PET-OMat-S (machine-learned potential) gives Ti4P5 (space group I4/m) a wavenumber of the lowest-lying optical phonon at the Brillouin zone centre (negative if imaginary) of 144.7 cm^-1. GGA-PBEsol predicts that Cs3F2Br (space group P-3m1) (-3% (10-10) biaxial strain) has a wavenumber of the lowest-lying optical phonon at the Brillouin zone centre (negative if imaginary) of 39.42 cm^-1, an average high-frequency dielectric constant of 2.659 and a polarization-averaged long-wavelength refractive index of 1.631. HSEsol predicts that Ta2Nb3 (space group Fmmm) has a wavenumber of the lowest-lying optical phonon at the Brillouin zone centre (negative if imaginary) of 52.51 cm^-1. GGA-PBEsol predicts that TaVMo2 (space group C2/m) has a wavenumber of the lowest-lying optical phonon at the Brillouin zone centre (negative if imaginary) of 154.9 cm^-1, a λ of 0.336 and an electronic mean free path at T = 300 K of 11.03 nm.